First-principles data

clean Si(100)-p(2×2) buckled-dimer surface after addition of 3.4 HCl per nm², recoil ejection of Cl from the surface, 1.18 nm² slab at 0 K, outermost Cl launched along the outward normal, 1 bond to substrate Si by r2SCAN molecular dynamics (remark: this method missed its lab check on differences between elements' cohesive energies) -> threshold recoil energy 4.98 eV, ratio of the threshold recoil energy to the frozen-atom removal energy 1.21